- Th3La2O (2 0 1) surface [C2/m, No. 12]: r²SCAN work function 3.01 eV
- GaRhTi6 [F4132, No. 210]: r²SCAN shear modulus 53 GPa, Young's modulus 141 GPa
- ilmenite-type magnesium metasilicate: HSE theoretical least direct gap 8.25 eV [experimental value: MgSiO3 (enstatite, Pbca): band gap = 8.8 eV (300 K, normal-incidence specular reflectance)]
- scandium digermanide (1 1 1) surface [Cmcm, No. 63], different surface termination: r²SCAN surface energy 1.14 J/m²
- Mg31Zn8RuO40 [P4/m]: r²SCAN net magnetic moment 0.00 μB per atom
- calcium indium sulfide [Cccm, No. 66]: r2SCAN+rVV10 energy above competing phases 44 meV/atom
- silicon monophosphide [Cmc21, No. 36]: the study of doping limits (r2SCAN+rVV10, against HSE06's band edges) p-type doping limit above the valence-band top -0.30 eV, n-type doping limit below the conduction-band bottom -0.49 eV, higher doping limit -0.30 eV
- AlTi2Se4 [Pm]: r2SCAN+rVV10 volume 21.5 Å³ per atom